r2SCAN on HSE06 geometries gives Au on Si's site next to interstitial H in diamond cubic Si (space group Fd-3m) (charge -1, spin 1/2, about C1 symmetry) a total spin population on the Au atoms of 0.15 electrons, a total spin population on the H atoms of 0.02 electrons and a total spin population on the Si atoms of 0.83 electrons.
PBEsol on HSE06 geometries predicts that Au on Hf's site in monoclinic HfO2 (space group P21/c) (charge +2, spin 1/2, about C1 symmetry) has a total spin population on the Au atoms of 0.00 electrons, a total spin population on the Hf atoms of -0.03 electrons and a total spin population on the O atoms of 1.03 electrons.
r2SCAN on HSE06 geometries predicts that a $\mathrm{Au_{Si}}$ center in alpha-quartz SiO$_2$ (q = -2, S = 1/2, approximately C1 symmetry) has a total spin population on the Au atoms of 0.57 electrons, a total spin population on the O atoms of 0.42 electrons and a total spin population on the Si atoms of 0.02 electrons.
PBEsol on HSE06 geometries predicts that a $\mathrm{Au_{Zn}}$ center in B4 ZnO (q = 0, S = 1/2, approximate Cs symmetry) has a total spin population on the Au atoms of 0.34 electrons, a total spin population on the O atoms of 0.54 electrons and a total spin population on the Zn atoms of 0.13 electrons.